First-principles data

tetragonal ZrO₂ (zirconia) (P4₂/nmc, #137), Re replacing Zr, sublattice concentration 1/16 by DFT (LDA) => net magnetic moment of the simulation cell (spin only) 1 μ_B, maximum spin magnetic moment on a single atom 0.725 μ_B
tetragonal cadmium tin antimonide CdSnSb₂ (I-42d, #122) by DFT (LDA) => formation energy 0.00 eV atom⁻¹
K3Ta2FeO9 (P-3m1), neutral K vacancy (site 2 of 2), 30-atom cell by DFT-PBEsol => density of states N(E) averaged over approximately EF ± 0.4 eV 0.286 states/eV per atom, spin polarisation of the electronic states near the Fermi level -47.83 %, net magnetic moment of the simulation cell (spin only) 6.999 μ_B, maximum spin magnetic moment on a single atom 2.101 μ_B
monoclinic sodium copper fluoride Na₂CuF₄ (P2₁/c, #14) by DFT-PBEsol => magnetic moment 0.14 μB/atom
rhombohedral hafnium carbide Hf₄C₃ (R-3m, #166), (11-20) surface, 8.2 Å slab by MACE-MPA-0 (machine-learned potential) => specific surface energy 2.66 J m-2
rhombohedral Al1 Ga4 N2 P3 (R3m, #160), (11-20) surface, 7.2 Å slab by DFT-HSE06 => calculated bandgap 1.96 eV
orthorhombic Al2 In1 P2 Sb1 (Imm2, #44), (010) surface, 12.4 Å slab by mTASK => calculated direct band gap 1.393 eV
tetragonal TaPd₂Cu intermetallic (P4/mmm, #123), (110) surface, 8.0 Å slab by DFT-HSE06 (remark: doubtful: it includes the strain energy of another functional's geometry) => specific surface energy 1.92 J m-2